DFT results

HSE06 with spin–orbit coupling gives B_Si at the a-Ti0.50Si0.50/Si contact (plane 4, site 2, 4 Si neighbours, sample 10) a segregation energy relative to the bulk of -0.6 eV and an electron barrier height shift of 0.930 eV.

r2SCAN (our DFT code, free layers: 2, k points: 12, layers: 4) predicts that O2 on O(1/2 ML)/Pd(1 ML)/Pt(111) has an O2 dissociation energy barrier ΔE‡ of 1.47 eV, an O2 dissociative adsorption energy E_ads of 0.29 eV and a work function before O2 adsorption of 6.26 eV.

LDA (CP2K, on a learned potential's structure, mesh ang: 28, transmission mesh ang: 130) predicts that the Σ5(210) boundary of copper with its compressed atomic site left vacant in a cell enlarged by a factor of 2 has a specific resistance AR of 0.177 fΩ m².

the mean of r2SCAN and BEEF-vdW predicts that oxygen adsorbed on a single atomic layer of ruthenium on platinum (111) after a dose of 3 langmuir of O2 at 350 kelvin has an Ead of the most recently adsorbed O atoms of -2.62 eV and an average O adsorption energy of -3.02 eV.

r2SCAN meta-GGA gives a-Ti0.50(Si,Ge)0.50/Si0.5Ge0.5 contact sample #11 with Sb_Ge at film site #3 (1 Ti + 3 Ge coordination) a dopant-induced volume change ΔV of 5.27 Å^3, a residual ΔE after dopant removal of 0.00081 eV and an unsigned residual change in volume following dopant removal of 0.081 Å^3.

r2SCAN meta-GGA gives Mo Σ3(111) GB + V_Mo (loose site, 2× cell) a ΔE_seg per defect of -2.26 eV, a grain boundary energy (GBE) of 2.419 J/m2 and a grain-boundary free volume of 0.294 Å.

r2SCAN (VASP, relaxed, arrangements: 3) predicts that P hopping along O-Si⁴⁺-O in amorphous SiO2, model F (around 50: Si-O-Si 126° and 130°) with charge +1 has a formation energy referenced to the atom in crystalline Si and the host in the same charge state of -0.05 eV.

kinetic Monte Carlo on BEEF-vdW (VASP, lattice side: 96, runs: 32) predicts that O/Zr(0001) after exposure to 42 L of O2 at 300 K has an oxygen coverage of 0.99 ML.

CCSD(T) (Psi4, jul-cc-pV(D+d)Z) gives the reaction between (H3C)3Si-OCH3 and HF a reaction energy of -0.445 eV.

r2SCAN meta-GGA gives As_Si at the a-Ti0.50(Si,Ge)0.50/Si0.5Ge0.5 contact (sample 11, plane 1, site 2, neighbours: 2 Ge, 2 Si) a dopant-induced volume change ΔV of 2.86 Å^3, a residual ΔE after dopant removal of 0.00056 eV and an unsigned residual change in volume following dopant removal of 0.050 Å^3.

HSE06 (our DFT code) gives O* on the Ag(111)-supported Al monolayer with +3% applied strain a differential Ead of O (θ from 1/2 to 1 ML) of -5.84 eV.

r2SCAN (our DFT code, on VASP's structure, k points: 3) predicts that the Ge-site Ga impurity in the amorphous overlayer of the Ti0.50(Si,Ge)0.50/Si0.5Ge0.5 contact (wide sample #4, site #15, neighbors Ti ×5, Ge ×2, Si ×2) has a segregation energy relative to the bulk of -0.55 eV and an electron barrier height shift of -0.002 eV.

r2SCAN (our DFT code, unrelaxed, cells: 2) predicts that substitutional P on Si site 8 of plane 5, with 4 Si nearest neighbors, in wide sample 1 of an amorphous Ti0.50Si0.50 contact to Si has a segregation energy relative to the bulk of -0.22 eV and an electron barrier height shift of -0.418 eV.

r2SCAN (our DFT code, on a learned potential's structure, cutoff ev: 520, lead ang: 32, mesh ang: 28, transmission mesh ang: 130) predicts that the C-decorated (11-21) grain boundary of Ru (interstitial site no. 1) has a specific resistance AR of 0.646 fΩ m².

r2SCAN (our DFT code, unrelaxed, k points: 2, spin orbit: False) gives Sn for Si in plane 3 (site 1, with 1 Ge and 3 Si as neighbours) at a contact of amorphous Ti0.50(Si,Ge)0.50 on Si0.5Ge0.5, sample 13 a segregation energy relative to the bulk of 0.18 eV and an electron barrier height shift of -0.004 eV.

HSE06 with spin–orbit coupling predicts that In_Si at the a-Ti0.50Si0.50/Si contact (plane 3, site 2, 4 Si neighbours, sample 1) has a segregation energy relative to the bulk of -0.56 eV and an electron barrier height shift of 0.410 eV.

HSE06 (our DFT code, unrelaxed, k points: 2) predicts that P for Si in the film (site 1, with 1 Co and 4 Si as neighbours) at a contact of amorphous Co0.50Si0.50 on Si, sample 2 has a segregation energy relative to the bulk of -0.82 eV and an electron barrier height shift of -0.370 eV.

HSE06 (our DFT code, free layers: 2, k points: 12, layers: 4) gives oxygen on Ti(0001) at -3% strain an O adsorption energy at 1/4 ML coverage of -6.37 eV and a change in work function at a coverage of 1/4 monolayer of -0.47 eV.

r2SCAN (our DFT code, free layers: 2, k points: 12, layers: 4) predicts that O2 on the rhodium (111) surface at an oxygen coverage of 3/8 monolayer (oxygen placed away from the pair) has an O2 dissociation energy barrier ΔE‡ of 0.00 eV, an O2 dissociative adsorption energy E_ads of -2.54 eV and a work function before O2 adsorption of 6.04 eV.

r2SCAN (VASP, relaxed, force limit: 0.01) predicts that phosphorus incorporated interstitially in an amorphous Ti0.50(Si,Ge)0.50 film contacting Si0.5Ge0.5 (site 1 of sample 14, with 1 titanium, 2 germanium and 4 silicon neighbors) has a segregation energy relative to the bulk of 1.02 eV, an electron barrier height shift of 0.015 eV and a dopant-induced volume change ΔV of 11.4 Å^3.

CCSD(T) (Psi4, jul-cc-pV(D+d)Z) gives H3Si–F bond activation via CF2 insertion an energy of the insertion transition state relative to the free reactants of 73.14 kJ/mol.

CCSD(T) (PySCF, jul-cc-pV(D+d)Z) gives F3Si-CH2CH2F fragmentation with release of C2H4 an E_act of 1.197 eV.

LDA (SIESTA, on a learned potential's structure, single-ζ) gives a Σ13(510) grain boundary in W with B in hole 1 and Si for its roomy atom a specific resistance AR of 1.222 fΩ m².

HSE06 hybrid DFT predicts that H hopping along Si⁰-Si²⁺-O at a Si(001)/SiO2 interface, model B (entry 20: Si-Si 2.36 Å, Si-O-Si 142°) with charge +1 has a formation energy referenced to the atom in crystalline Si and the host in the same charge state of -1.44 eV, a reaction energy ΔE for the diffusion step of 0.07 eV and a hopping barrier of 1.63 eV.

r2SCAN meta-GGA gives Ga_Si at the a-Co0.50Si0.50/Si contact (plane 3, site 4, 4 Si neighbours, sample 3) a dopant-induced volume change ΔV of 0.702 Å^3, a residual ΔE after dopant removal of -0.020 eV and an unsigned residual change in volume following dopant removal of 0.82 Å^3.

HSE06 with spin–orbit coupling predicts that the carbon dopant occupying void site 3, next to 1 Ti and 2 Ge atoms, in the amorphous layer of a-Ti0.50(Si,Ge)0.50/Si0.5Ge0.5 contact sample 4 has a segregation energy relative to the bulk of -1.18 eV and an electron barrier height shift of -0.025 eV.

r2SCAN meta-GGA gives a Σ5 twist (100) grain boundary in Cu with S in hole 2 and S in hole 3 and C for its roomy atom and its tight atom taken out a ΔE_seg per defect of -0.32 eV, a grain boundary energy (GBE) of 0.78 J/m2, a grain-boundary free volume of 2.00 Å and a specific resistance AR of 1.385 fΩ m².

LDA (VASP, on a learned potential's structure, grain ang: 14, mesh ang: 32, relaxed ang: 10) predicts that the S-decorated (10-11) grain boundary of Ru (interstitial site no. 2) has a ΔE_seg per defect of -0.18 eV and a grain boundary energy (GBE) of 0.45 J/m2.

r2SCAN meta-GGA gives the Ru (31-40) GB (model 2) interstitially co-doped with S (site 1) and O (site 3) a grain-boundary free volume of 0.692 Å and a specific resistance AR of 1.010 fΩ m².

r2SCAN meta-GGA predicts that boron in place of silicon on the film side of the interface between amorphous Ti0.50(Si,Ge)0.50 and the underlying Si0.5Ge0.5 (site 8, surrounded by 6 Ti and 2 Si, sample 4) has a dopant-induced volume change ΔV of 1.28 Å^3, a residual ΔE after dopant removal of 0.0014 eV and an unsigned residual change in volume following dopant removal of 0.66 Å^3.

r2SCAN (CP2K, on a learned potential's structure, basis: DZVP, repeats: 2x2x1) gives Si hopping along O-Si⁴⁺-O at a Si(001)/SiO2 interface, model A (around 16: Si-O-Si 140° and 162°) a reaction energy ΔE for the diffusion step of 1.40 eV.

r2SCAN (our DFT code, on a learned potential's structure, transmission mesh ang: 130) predicts that Cu Σ11(113) GB + Cu vacancy (loose site) + S_Cu (tight site) in a 2× cell has a specific resistance AR of 0.885 fΩ m².